1. Al₁₂Co₄Y₃ (P6₃/mmc): DFT-r2SCAN Y 4d orbital occupancy per atom 2.4, centre of gravity of the occupied Y 4d states with respect to the Fermi energy -2.32 eV, Co 3d orbital occupancy per atom 8.1, centre of gravity of the occupied Co 3d states with respect to the Fermi energy -1.64 eV, Al 3p orbital occupancy per atom 2.2, centre of gravity of the occupied Al 3p states with respect to the Fermi energy -3.58 eV
2. CuGe₂SrZn (I-4m2): DFT-r2SCAN Ge 4p orbital occupancy per atom 3.7, centre of gravity of the occupied Ge 4p states with respect to the Fermi energy -2.93 eV
3. Mn2TeSe2 (Immm): DFT-r2SCAN Mn 3d orbital occupancy per atom 5.3, centre of gravity of the occupied Mn 3d states with respect to the Fermi energy -3.54 eV, Te 5s orbital occupancy per atom 1.9, centre of gravity of the occupied Te 5s states with respect to the Fermi energy -11.05 eV, Te 5p orbital occupancy per atom 4.6, centre of gravity of the occupied Te 5p states with respect to the Fermi energy -2.44 eV
4. Pb₃SnZr₅ (P6₃/mcm): DFT-r2SCAN Sn 5s orbital occupancy per atom 1.3, centre of gravity of the occupied Sn 5s states with respect to the Fermi energy -8.00 eV, Sn 5p orbital occupancy per atom 2.8, centre of gravity of the occupied Sn 5p states with respect to the Fermi energy -3.01 eV
5. O₆TeYb₂ (P321): DFT-r2SCAN Te 5p orbital occupancy per atom 1.2, barycentre of the filled part of the Te 5p band referenced to the valence band edge E_v -5.53 eV, O 2p orbital occupancy per atom 5.0, barycentre of the filled part of the O 2p band referenced to the valence band edge E_v -2.54 eV
6. Mn₂Pt₄Rh₃ (C2/m): DFT-r2SCAN Mn 3d orbital occupancy per atom 5.5, centre of gravity of the occupied Mn 3d states with respect to the Fermi energy -2.98 eV, Rh 4d orbital occupancy per atom 8.3, centre of gravity of the occupied Rh 4d states with respect to the Fermi energy -2.70 eV, Pt 5d orbital occupancy per atom 8.9, centre of gravity of the occupied Pt 5d states with respect to the Fermi energy -3.71 eV
7. HfTe (P-6m2): DFT-r2SCAN Hf 5d orbital occupancy per atom 3.3, centre of gravity of the occupied Hf 5d states with respect to the Fermi energy -3.01 eV, Te 5s orbital occupancy per atom 1.6, centre of gravity of the occupied Te 5s states with respect to the Fermi energy -13.18 eV, Te 5p orbital occupancy per atom 4.2, centre of gravity of the occupied Te 5p states with respect to the Fermi energy -4.93 eV
8. HfSc₂ (Cm): DFT-r2SCAN Sc 3d orbital occupancy per atom 1.8, centre of gravity of the occupied Sc 3d states with respect to the Fermi energy -0.93 eV, Hf 5d orbital occupancy per atom 3.2, centre of gravity of the occupied Hf 5d states with respect to the Fermi energy -1.23 eV
9. Cu₃Pu₂Rh (R-3m): DFT-r2SCAN Pu 6d orbital occupancy per atom 2.5, centre of gravity of the occupied Pu 6d states with respect to the Fermi energy -2.95 eV, Pu 5f orbital occupancy per atom 5.5, centre of gravity of the occupied Pu 5f states with respect to the Fermi energy -0.97 eV, Rh 4d orbital occupancy per atom 8.3, centre of gravity of the occupied Rh 4d states with respect to the Fermi energy -2.83 eV
10. Ca₃O₈Ta₂ (I4₁/a): DFT-r2SCAN Ta 5d orbital occupancy per atom 2.4, barycentre of the filled part of the Ta 5d band referenced to the valence band edge E_v -3.11 eV, O 2p orbital occupancy per atom 5.1, barycentre of the filled part of the O 2p band referenced to the valence band edge E_v -1.69 eV
11. LiBa3RuIrO9 (P63mc): DFT-r2SCAN O 2p orbital occupancy per atom 5.0, barycentre of the filled part of the O 2p band referenced to the valence band edge E_v -3.04 eV
12. Sr2CoAuN (P4/mmm): DFT-r2SCAN Co 3d orbital occupancy per atom 7.7, centre of gravity of the occupied Co 3d states with respect to the Fermi energy -2.30 eV, Au 5d orbital occupancy per atom 9.9, centre of gravity of the occupied Au 5d states with respect to the Fermi energy -4.79 eV, N 2p orbital occupancy per atom 4.5, centre of gravity of the occupied N 2p states with respect to the Fermi energy -4.12 eV
13. Cu₂LaPt₃ (P6/mmm): DFT-r2SCAN La 5d orbital occupancy per atom 2.0, centre of gravity of the occupied La 5d states with respect to the Fermi energy -3.46 eV, La 4f orbital occupancy per atom 0.2, centre of gravity of the occupied La 4f states with respect to the Fermi energy -2.43 eV, Pt 5d orbital occupancy per atom 9.1, centre of gravity of the occupied Pt 5d states with respect to the Fermi energy -3.38 eV
14. Ga₂PdZr (Pnma): DFT-r2SCAN Ga 4p orbital occupancy per atom 2.3, centre of gravity of the occupied Ga 4p states with respect to the Fermi energy -3.63 eV
15. La₂Pd₉Sr (R-3m): DFT-r2SCAN La 5d orbital occupancy per atom 2.0, centre of gravity of the occupied La 5d states with respect to the Fermi energy -2.85 eV, La 4f orbital occupancy per atom 0.2, centre of gravity of the occupied La 4f states with respect to the Fermi energy -2.30 eV, Pd 4d orbital occupancy per atom 9.4, centre of gravity of the occupied Pd 4d states with respect to the Fermi energy -2.70 eV
16. CSc₂SnZr (P4/mmm): DFT-r2SCAN Sn 5p orbital occupancy per atom 3.3, centre of gravity of the occupied Sn 5p states with respect to the Fermi energy -3.02 eV, C 2p orbital occupancy per atom 3.4, centre of gravity of the occupied C 2p states with respect to the Fermi energy -3.27 eV
17. BrCl₄GaPb (C2/m): r²SCAN+rVV10 Pb 6s orbital occupancy per atom 2.0, barycentre of the filled part of the Pb 6s band referenced to the valence band edge E_v -5.96 eV, Pb 6p orbital occupancy per atom 1.3, Ga 4s orbital occupancy per atom 0.8, barycentre of the filled part of the Ga 4s band referenced to the valence band edge E_v -8.41 eV, Ga 4p orbital occupancy per atom 1.5
18. Al₂Au₆BaSn₂ (P-1): DFT-r2SCAN Ba 5p orbital occupancy per atom 6.0, centre of gravity of the occupied Ba 5p states with respect to the Fermi energy -14.12 eV, Au 5d orbital occupancy per atom 9.7, centre of gravity of the occupied Au 5d states with respect to the Fermi energy -5.00 eV, Al 3p orbital occupancy per atom 2.3, centre of gravity of the occupied Al 3p states with respect to the Fermi energy -3.99 eV
19. CrF₆In₂Rb (Pnnm): r²SCAN+U Rb 4p orbital occupancy per atom 5.9, barycentre of the filled part of the Rb 4p band referenced to the valence band edge E_v -9.79 eV, In 5s orbital occupancy per atom 1.7, barycentre of the filled part of the In 5s band referenced to the valence band edge E_v -1.40 eV, In 5p orbital occupancy per atom 0.6, barycentre of the filled part of the In 5p band referenced to the valence band edge E_v -3.12 eV
20. BIr₂RhSc (P4/mmm): DFT-r2SCAN B 2p orbital occupancy per atom 2.6, centre of gravity of the occupied B 2p states with respect to the Fermi energy -5.51 eV
21. La₂Pt₃Si (Pmm2): DFT-r2SCAN Si 3p orbital occupancy per atom 2.7, centre of gravity of the occupied Si 3p states with respect to the Fermi energy -3.29 eV
22. C₈H₁₀O₈ (P2₁/c): r²SCAN+rVV10 C 2p orbital occupancy per atom 2.4, barycentre of the filled part of the C 2p band referenced to the valence band edge E_v -5.58 eV, H 1s orbital occupancy per atom 0.4, barycentre of the filled part of the H 1s band referenced to the valence band edge E_v -7.69 eV, O 2p orbital occupancy per atom 4.7, barycentre of the filled part of the O 2p band referenced to the valence band edge E_v -4.84 eV
23. Ca3Cu2Sn2P4 (P-3m1): r²SCAN+rVV10 Cu 3d orbital occupancy per atom 9.8, centre of gravity of the occupied Cu 3d states with respect to the Fermi energy -3.76 eV, Sn 5s orbital occupancy per atom 1.7, centre of gravity of the occupied Sn 5s states with respect to the Fermi energy -6.93 eV, Sn 5p orbital occupancy per atom 2.1, P 3p orbital occupancy per atom 4.4
24. Al₂LaNi₂ (Fddd): DFT-r2SCAN La 5d orbital occupancy per atom 2.3, centre of gravity of the occupied La 5d states with respect to the Fermi energy -2.48 eV, La 4f orbital occupancy per atom 0.2, centre of gravity of the occupied La 4f states with respect to the Fermi energy -1.86 eV, Ni 3d orbital occupancy per atom 8.9, centre of gravity of the occupied Ni 3d states with respect to the Fermi energy -2.02 eV
25. C₅H₇N₃O₃ (P2₁/c): r²SCAN+rVV10 C 2p orbital occupancy per atom 2.8, barycentre of the filled part of the C 2p band referenced to the valence band edge E_v -5.16 eV, H 1s orbital occupancy per atom 0.6, barycentre of the filled part of the H 1s band referenced to the valence band edge E_v -6.75 eV, O 2p orbital occupancy per atom 4.5, barycentre of the filled part of the O 2p band referenced to the valence band edge E_v -3.20 eV
26. C₄H₁₆N₂O₈S₂Zn (C2/m): r²SCAN+rVV10 C 2p orbital occupancy per atom 3.2, barycentre of the filled part of the C 2p band referenced to the valence band edge E_v -4.28 eV, O 2p orbital occupancy per atom 4.9, barycentre of the filled part of the O 2p band referenced to the valence band edge E_v -2.59 eV, S 3p orbital occupancy per atom 1.2, barycentre of the filled part of the S 3p band referenced to the valence band edge E_v -5.80 eV
27. RhSi₂YZn (I-4m2): DFT-r2SCAN Y 4d orbital occupancy per atom 2.3, centre of gravity of the occupied Y 4d states with respect to the Fermi energy -2.68 eV, Rh 4d orbital occupancy per atom 8.5, centre of gravity of the occupied Rh 4d states with respect to the Fermi energy -2.80 eV, Zn 3d orbital occupancy per atom 9.9, centre of gravity of the occupied Zn 3d states with respect to the Fermi energy -7.81 eV
28. BrI₅Ru₂ (Amm2): r²SCAN+rVV10 Ru 4d orbital occupancy per atom 7.0, centre of gravity of the occupied Ru 4d states with respect to the Fermi energy -2.36 eV, I 5p orbital occupancy per atom 5.1, centre of gravity of the occupied I 5p states with respect to the Fermi energy -2.77 eV, Br 4p orbital occupancy per atom 5.2, centre of gravity of the occupied Br 4p states with respect to the Fermi energy -3.52 eV
29. Cl₄ISb (P1): r²SCAN+rVV10 Sb 5s orbital occupancy per atom 1.8, barycentre of the filled part of the Sb 5s band referenced to the valence band edge E_v -7.63 eV, Sb 5p orbital occupancy per atom 2.1, I 5p orbital occupancy per atom 4.7, barycentre of the filled part of the I 5p band referenced to the valence band edge E_v -1.45 eV, Cl 3p orbital occupancy per atom 5.4
30. Ag₃In₂La₄ (C2/m): DFT-r2SCAN In 5s orbital occupancy per atom 1.2, centre of gravity of the occupied In 5s states with respect to the Fermi energy -5.39 eV, In 5p orbital occupancy per atom 2.3, centre of gravity of the occupied In 5p states with respect to the Fermi energy -1.45 eV
31. LaNi2B2 (C2/c): DFT-r2SCAN B 2p orbital occupancy per atom 2.6, centre of gravity of the occupied B 2p states with respect to the Fermi energy -3.83 eV
32. AuBO₃ (P2₁/c): r²SCAN+rVV10 Au 5d orbital occupancy per atom 8.8, barycentre of the filled part of the Au 5d band referenced to the valence band edge E_v -3.46 eV, B 2p orbital occupancy per atom 1.0, barycentre of the filled part of the B 2p band referenced to the valence band edge E_v -4.84 eV, O 2p orbital occupancy per atom 4.9, barycentre of the filled part of the O 2p band referenced to the valence band edge E_v -3.61 eV